[a mean-field microkinetic model on r2SCAN+rVV10//rev-vdW-DF2 (worse than guessing on published processes)] NiAl thermal ALD (Ni(CO)4/purge/Al(N(CH3)2)3/purge/H2/purge) on the Al-terminated (100) surface of NiAl, doses: 10 Pa for 2 s then 100 Pa for 10 s then 100 Pa for 10 s, with 5 s purges (remark: this model missed its lab check; growth from the precursor alone may be false; the model has no sink for the precursor's carbon, so any that stays limits growth; saturation is unsure, as dense layers rebuild the surface; unlimited, CVD-like growth from an endless supply of gas, off the film's composition, with solid Al2O3 favoured; the amount may depend on the film's assumed reach; not yet steady): net Al growth per cycle (400 °C) = 130 atoms/nm², net Ni growth per cycle (400 °C) = 85 atoms/nm²
[a mean-field microkinetic model on optB88-vdW//rev-vdW-DF2 (worse than guessing on published processes)] thermal ALD of CuAl2 on Al/Cu-terminated θ-CuAl2(101) from Cu(acac)2, then AlH3(N(CH3)3), doses: 10 Pa for 2 s then 100 Pa for 10 s, with 5 s purges, acac: acetylacetonate (remark: this model missed its lab check; growth from the precursor alone may be false; the precursor already loosens a ligand as it lands; the model has no sink for the precursor's carbon, so any that stays limits growth; saturation is unsure, as dense layers rebuild the surface; the cycles deposit an excess of the co-reactant's metal, with solid Al2O3 favoured; the co-reactant alone keeps depositing its own metal): net Al growth per cycle (100 °C) = 20 atoms/nm², net Cu growth per cycle (100 °C) = 0.00 atoms/nm²
[a mean-field microkinetic model on r2SCAN+rVV10//rev-vdW-DF2 (worse than guessing on published processes)] thermal ALD of CuAl on Al/Cu-terminated η2-CuAl(001) (axes b < c < a) from Cu(hfac)(cod), then AlH3(N(CH3)3), doses: 10 Pa for 2 s then 100 Pa for 10 s, with 5 s purges, cod: 1,5-cyclooctadiene, hfac: hexafluoroacetylacetonate (remark: this model missed its lab check; the precursor already loosens a ligand as it lands; the model has no sink for the precursor's carbon, so any that stays limits growth; some by-products' volatility is assumed; saturation is unsure, as dense layers rebuild the surface; no growth of CuAl, with solid Al2O3 favoured; that may be false, as this functional puts deposition too far uphill; the co-reactant alone keeps depositing its own metal): net Al growth per cycle (100 °C) = 0.47 atoms/nm², net Cu growth per cycle (100 °C) = 0.00 atoms/nm²
[a mean-field microkinetic model on rev-vdW-DF2 (worse than guessing on published processes)] thermal ALD of ZrAl3 on Al-terminated D023-ZrAl3(110) from Zr(N(CH3)2)4, then Al(N(CH3)2)3, then H2, doses: 10 Pa for 2 s then 100 Pa for 10 s then 100 Pa for 10 s, with 5 s purges (remark: this model missed its lab check; growth from the precursor alone may be false; the model has no sink for the precursor's carbon, so any that stays limits growth; saturation is unsure, as dense layers rebuild the surface; no growth of ZrAl3, with solid ZrN favoured; that may be false, as this functional puts deposition too far uphill): net Al growth per cycle (100 °C) = 0.00 atoms/nm², net Zr growth per cycle (100 °C) = 0.00 atoms/nm²
[a mean-field microkinetic model on r2SCAN+rVV10//rev-vdW-DF2 (worse than guessing on published processes)] thermal ALD of RuAl on Al/Ru-terminated RuAl(110) from Ru(Me-amd)2(CO)2, then Al(CH3)3, doses: 10 Pa for 2 s then 100 Pa for 10 s, with 5 s purges, Me-amd: N,N'-dimethylacetamidinate (remark: this model missed its lab check; the precursor already loosens a ligand as it lands; the model has no sink for the precursor's carbon, so any that stays limits growth; the slab's lower magnetic state isn't used; no growth of RuAl, with solid C favoured; that may be false, as this functional puts deposition too far uphill): net Al growth per cycle (100 °C) = 0.00 atoms/nm², net Ru growth per cycle (100 °C) = 0.00 atoms/nm², net Al growth per cycle (200 °C) = 0.00 atoms/nm², net Ru growth per cycle (200 °C) = 0.00 atoms/nm², net Al growth per cycle (300 °C) = 0.14 atoms/nm², net Ru growth per cycle (300 °C) = 0.00 atoms/nm²